Computed values

Task: estimate the r2SCAN+rVV10 result for K$_3$PaSn$_2$S$_6$ [C2/m, no. 12].
Answer: average electron effective mass 48.00 mₑ

Q: What does r2SCAN+rVV10 give for CsBrCl [I4/mmm, no. 139]?
A: The average electron effective mass is 2.10 mₑ.

Q: What does r²SCAN give for sodium metathioantimonite [C2/m, no. 12]?
A: The average electron effective mass is 0.10 mₑ.

Q: What does r2SCAN+rVV10 give for Ag2Cl6IrRb [#148]?
A: The average electron effective mass is 6.30 mₑ.

Q: What does r²SCAN give for trilithium niobate [Pmn2$_1$, no. 31]?
A: The average electron effective mass is 6.40 mₑ.

Task: estimate the r2SCAN+rVV10 result for CsRb$_3$K$_2$I$_6$ [C2/m, no. 12].
Answer: average electron effective mass 0.35 mₑ

Task: estimate the r2SCAN+rVV10 result for Cs$_5$IBr$_4$ [Immm, no. 71].
Answer: average electron effective mass 0.38 mₑ

Q: What does r2SCAN+U give for YCrSnO$_6$ [Cc, no. 9]?
A: The average electron effective mass is 1.70 mₑ.

Q: What does r2SCAN+rVV10 give for BN [P-6m2]?
A: The average electron effective mass is 0.73 mₑ.

Q: What does r2SCAN+U give for Li3Mg2MoO6 [C2/m]?
A: The average electron effective mass is 5.10 mₑ.

Task: estimate the r²SCAN result for NaCuCdS$_2$ [P3m1, no. 156].
Answer: average electron effective mass 0.20 mₑ

Task: estimate the r²SCAN result for In$_6$Sn$_8$S$_{19}$ [P1, no. 1].
Answer: average electron effective mass 0.80 mₑ

Task: estimate the r2SCAN+U result for BaSm2NiO5 [Immm].
Answer: average electron effective mass 0.85 mₑ

Task: estimate the r²SCAN result for RbK2CrH6 [Fm-3m].
Answer: average electron effective mass 0.96 mₑ

Task: estimate the r²SCAN result for K$_4$Mo$_2$O$_6$S$_2$·3H$_2$O [C2/c, no. 15].
Answer: average electron effective mass 6.00 mₑ

Task: estimate the r²SCAN result for CsHgAlF$_6$ [Imma, no. 74].
Answer: average electron effective mass 0.80 mₑ